Computed values

monoclinic Fe5Co2 in C2/m, #12
functional: DFT-PBEsol
average Co-site bond length (12 nearest neighbors): 2.548 Å

orthorhombic ordered Si0.5Ge0.5 in Imm2, #44, uniaxial ε_[100] = +1.6%, ε⊥ = 0
functional: DFT-PBEsol
average nearest-neighbor distance: 2.401 Å
smallest first-neighbour distance of germanium: 2.401 Å
largest Ge–ligand distance in the first coordination shell: 2.455 Å